CCCHCO* → CHCC* + CO* on Co(0001); harmonic transition-state theory on rev-vdW-DF2 (remark: this method missed its lab check on barriers); base-10 logarithm of the forward reaction rate constant in s⁻¹ at 200 °C: 8.2; base-10 logarithm of the forward reaction rate constant in s⁻¹ at 300 °C: 9.2; base-10 logarithm of the forward reaction rate constant in s⁻¹ at 400 °C: 9.9; log10 of the site-normalized backward rate constant in s⁻¹ at unit coverages, 300 °C: 4.5
splitting of chemisorbed AlI4 into adsorbed AlI3 and an iodine adatom on Al-terminated θ-CuAl2(001); harmonic transition-state theory on r2SCAN+rVV10//rev-vdW-DF2 (remark: the same calculation in rev-vdW-DF2 missed its lab check on barriers; an adsorbate has partly split); base-10 logarithm of the forward reaction rate constant in s⁻¹ at 200 °C: 10.9; base-10 logarithm of the forward reaction rate constant in s⁻¹ at 300 °C: 11.1; base-10 logarithm of the forward reaction rate constant in s⁻¹ at 400 °C: 11.2
splitting of adsorbed RhCl into rhodium and chlorine adatoms on the (211) face of rhodium already covered with 7.5 oxygen atoms per square nanometer, cell cross-section 1.07 nm^2; harmonic transition-state theory on RPBE//rev-vdW-DF2 (remark: the layer rearranges into a higher form than its reference, and a lower one may exist; the barrier may be far too high, as the path may not begin at the reactant's lowest pose; the surface itself rearranges); base-10 logarithm of the forward reaction rate constant in s⁻¹ at 200 °C: 5.6; base-10 logarithm of the forward reaction rate constant in s⁻¹ at 300 °C: 6.9; base-10 logarithm of the forward reaction rate constant in s⁻¹ at 400 °C: 7.8
BOC(CH3)(CHC(CH3)(O))* → acac* + B* on the Ru(0001) surface, acac: acetylacetonate; harmonic transition-state theory on RPBE//rev-vdW-DF2; base-10 logarithm of the forward reaction rate constant in s⁻¹ at 200 °C: 0.1; base-10 logarithm of the forward reaction rate constant in s⁻¹ at 300 °C: 2.4; base-10 logarithm of the forward reaction rate constant in s⁻¹ at 400 °C: 4.0; log10 of the site-normalized backward rate constant in s⁻¹ at unit coverages, 300 °C: 8.3
H-elimination step cyclo[C(CHCH3)CHCHCHCH]* → cyclo[C(CHCH2)CHCHCHCH]* + H* on an Ir(111) slab; harmonic transition-state theory on r2SCAN+rVV10//rev-vdW-DF2 (remark: the same calculation in rev-vdW-DF2 missed its lab check on barriers); base-10 logarithm of the forward reaction rate constant in s⁻¹ at 200 °C: 6.8; base-10 logarithm of the forward reaction rate constant in s⁻¹ at 300 °C: 7.9; base-10 logarithm of the forward reaction rate constant in s⁻¹ at 400 °C: 8.6; log10 of the site-normalized backward rate constant in s⁻¹ at unit coverages, 300 °C: 5.8; log10 of the fraction of gas-phase collisions with the surface that lead to reaction at 300 °C: 0.0
CH3C(C)CH* → CH3CC* + CH* on Mo(110); harmonic transition-state theory on r2SCAN+rVV10//rev-vdW-DF2 (remark: the same calculation in rev-vdW-DF2 missed its lab check on barriers); base-10 logarithm of the forward reaction rate constant in s⁻¹ at 200 °C: 7.8; base-10 logarithm of the forward reaction rate constant in s⁻¹ at 300 °C: 8.6; base-10 logarithm of the forward reaction rate constant in s⁻¹ at 400 °C: 9.2; log10 of the site-normalized backward rate constant in s⁻¹ at unit coverages, 300 °C: -0.1
reaction NbH3Cp2* → NbH2Cp2* + H* on Si-terminated NbSi2(10-12) precovered with 4.9 I per nm², cell cross-section 2.05 nm^2; harmonic transition-state theory on rev-vdW-DF2 (remark: this method missed its lab check on clean surfaces' barriers; the surface itself rearranges; the barrier may be far too high, as the path may not begin at the reactant's lowest pose; the layer rearranges into a higher form than its reference, and a lower one may exist; may be too fast, as any rise to the separated fragments isn't counted); base-10 logarithm of the forward reaction rate constant in s⁻¹ at 200 °C: -7.4; base-10 logarithm of the forward reaction rate constant in s⁻¹ at 300 °C: -4.1; base-10 logarithm of the forward reaction rate constant in s⁻¹ at 400 °C: -1.8
the reaction Ti(CH3)2Cp2* + H* → Ti(CH3)2(Cp)* + CpH* on Al-terminated Al3Ti(110); harmonic transition-state theory on r2SCAN+rVV10//rev-vdW-DF2 (remark: the same calculation in rev-vdW-DF2 missed its lab check on barriers; may include the slab's own magnetism; only an estimate, as no saddle converged); log10 of the forward reaction rate per site in s⁻¹ at unit coverages and 200 °C: -5.7; log10 of the forward reaction rate per site in s⁻¹ at unit coverages and 300 °C: -2.3; log10 of the forward reaction rate per site in s⁻¹ at unit coverages and 400 °C: 0.1; log10 of the site-normalized backward rate constant in s⁻¹ at unit coverages, 300 °C: -4.4
SiI3CH3* → CH3* + SiI3* on the Si-terminated TiSi(210) surface (b < c < a); harmonic transition-state theory on RPBE//rev-vdW-DF2 (remark: an adsorbate has partly split; only an estimate, as no saddle converged; further bonds break past the saddle); base-10 logarithm of the forward reaction rate constant in s⁻¹ at 200 °C: -2.2; base-10 logarithm of the forward reaction rate constant in s⁻¹ at 300 °C: 0.5; base-10 logarithm of the forward reaction rate constant in s⁻¹ at 400 °C: 2.4; log10 of the site-normalized backward rate constant in s⁻¹ at unit coverages, 300 °C: 2.6
transfer of CH3C(O)CHC(CH2)O from adsorbed Ni(CH3C(O)CHC(CH2)O) onto the Si-terminated NiSi2(111) surface leaving Ni as an adatom; harmonic transition-state theory on r2SCAN+rVV10//rev-vdW-DF2 (remark: the same calculation in rev-vdW-DF2 missed its lab check on barriers; the saddle has no imaginary mode on a rigid slab; the surface itself rearranges; the barrier may be too low, as DFT didn't follow the whole path; an earlier saddle may be higher); base-10 logarithm of the forward reaction rate constant in s⁻¹ at 200 °C: 1.4; base-10 logarithm of the forward reaction rate constant in s⁻¹ at 300 °C: 3.2; base-10 logarithm of the forward reaction rate constant in s⁻¹ at 400 °C: 4.6; log10 of the site-normalized backward rate constant in s⁻¹ at unit coverages, 300 °C: 4.2
bond scission in Ta(CH3O)(NH3)* to give Ta(NH3)* and CH3O* on the N-terminated ε-TaN(10-11) slab; harmonic transition-state theory on r2SCAN+rVV10//rev-vdW-DF2 (remark: the same calculation in rev-vdW-DF2 missed its lab check on barriers); base-10 logarithm of the forward reaction rate constant in s⁻¹ at 200 °C: 0.5; base-10 logarithm of the forward reaction rate constant in s⁻¹ at 300 °C: 2.4; base-10 logarithm of the forward reaction rate constant in s⁻¹ at 400 °C: 3.8; log10 of the site-normalized backward rate constant in s⁻¹ at unit coverages, 300 °C: 3.4
surface reaction Al(N(CH3)2)3Cl(ads) → Al(N(CH3)2)2Cl(ads) + N(CH3)2(ads) on aluminum-terminated Al3Ta(110); harmonic transition-state theory on RPBE//rev-vdW-DF2 (remark: the barrier may be too low, as DFT didn't follow the whole path); base-10 logarithm of the forward reaction rate constant in s⁻¹ at 200 °C: 10.3; base-10 logarithm of the forward reaction rate constant in s⁻¹ at 300 °C: 10.7; base-10 logarithm of the forward reaction rate constant in s⁻¹ at 400 °C: 11.1; log10 of the site-normalized backward rate constant in s⁻¹ at unit coverages, 300 °C: -0.8
surface reaction PF2_ads → PF_ads + F_ads on NiAl(110), Al/Ni termination; harmonic transition-state theory on optB88-vdW//rev-vdW-DF2 (remark: the same calculation in rev-vdW-DF2 missed its lab check on barriers); base-10 logarithm of the forward reaction rate constant in s⁻¹ at 200 °C: 11.5; base-10 logarithm of the forward reaction rate constant in s⁻¹ at 300 °C: 11.6; base-10 logarithm of the forward reaction rate constant in s⁻¹ at 400 °C: 11.7; log10 of the site-normalized backward rate constant in s⁻¹ at unit coverages, 300 °C: 3.3
decomposition of CHCCCHC* into CHCC* + CHC* on the Si-terminated (021) facet of TiSi2 in the C49 structure (cell axes a < c < b); harmonic transition-state theory on r2SCAN+rVV10//rev-vdW-DF2 (remark: the same calculation in rev-vdW-DF2 missed its lab check on barriers; the surface itself rearranges); base-10 logarithm of the forward reaction rate constant in s⁻¹ at 200 °C: 1.5; base-10 logarithm of the forward reaction rate constant in s⁻¹ at 300 °C: 3.7; base-10 logarithm of the forward reaction rate constant in s⁻¹ at 400 °C: 5.2
Ru(CH3C(CH2)CH3)Cl3* → RuCl3* + CH3C(CH2)CH3* on the Al-terminated RuAl(100) surface; harmonic transition-state theory on optB88-vdW//rev-vdW-DF2 (remark: the same calculation in rev-vdW-DF2 missed its lab check on barriers; only an estimate, as no saddle converged); base-10 logarithm of the forward reaction rate constant in s⁻¹ at 200 °C: 3.3; base-10 logarithm of the forward reaction rate constant in s⁻¹ at 300 °C: 5.5; base-10 logarithm of the forward reaction rate constant in s⁻¹ at 400 °C: 7.0
the reaction Mo(HCl)(NH2)* → Mo(NH2)* + HCl* on Mo/N-terminated β-Mo2N(001); harmonic transition-state theory on rev-vdW-DF2 (remark: this method missed its lab check on barriers; only an estimate, as no saddle converged; further bonds break past the saddle); base-10 logarithm of the forward reaction rate constant in s⁻¹ at 200 °C: 9.2; base-10 logarithm of the forward reaction rate constant in s⁻¹ at 300 °C: 9.9; base-10 logarithm of the forward reaction rate constant in s⁻¹ at 400 °C: 10.4; log10 of the site-normalized backward rate constant in s⁻¹ at unit coverages, 300 °C: 10.2